Computed values

[DFT-r2SCAN] an extra In atom in organosilicate glass (SiCOH) with one methyl group to each Si, charge +1, mean over cells (remark: the glass is a bond-switching model): q_Bader(In) at the migration saddle = 0.88 e, net spin moment at the transition state of migration = 0 Bohr magnetons, d_NN(In) at the migration transition state = 2.52 Å, host strain energy at the saddle point of the hop = 0.69 eV
[r2SCAN on r2SCAN+rVV10 geometries] clean (110) surface of RuAl, In atom (bonded to 3 C, and to Al and 2 Ru of the surface) of intact adsorbed InMe3, adsorbed at a surface density of 1.00 × 10¹⁴ per cm² (remark: at best metastable, as a reacted form is lower): ground-state partial charge on In from Bader analysis = 0.95 e, Bader atomic charge q(In) in the core-hole final state, hole charge counted = 1.01 e, extra electrons in the adsorbate's Bader volumes with the core hole relative to the ground state (overestimate of charge transfer) = 0.85
[DFT-r2SCAN] bixbyite In2O3, F substitutional on O, charge +1, atom: In with 5 O at 2.12 to 2.17 Å and 1 F at 2.29 Å, 2.3 Å from the defect: ground-state q_Bader(In) = 1.95 e, In Bader charge variation ΔQ with respect to the perfect lattice = 0.01 e
[r2SCAN on r2SCAN+rVV10 geometries] pristine copper (111) substrate, In atom (in CH3In; bonded to C, and to 3 Cu of the surface) of reacted InMe3 (split into CH3In (on Cu) and 2 × CH3 (on Cu)), adsorbed at a surface density of 1.14 × 10¹⁴ per cm² (remark: other products may be lower): ground-state partial charge on In from Bader analysis = 0.68 e, Bader atomic charge q(In) in the core-hole final state, hole charge counted = 0.56 e, extra electrons in the adsorbate's Bader volumes with the core hole relative to the ground state (overestimate of charge transfer) = 1.10